DFT results

epitaxial Al0.25Ga0.75N constrained to the in-plane lattice of its GaN(0001) substrate, Ga atom (bonded to 3 N at 1.96 to 2.00 Å; 1.9 Å from the defect's centre; 3.5 Å into the Al0.25Ga0.75N from the interface at the N face (000-1) of GaN) at an N vacancy (charge 0; spin moment 1 μB; 4.1 Å into the Al0.25Ga0.75N from the interface at the N face (000-1) of GaN) in a stack
functional: HSE06 hybrid DFT
remark: one small model of the interface; the alloy is an ordered stand-in
IAO atomic charge of gallium in the electronic ground state: 0.60 e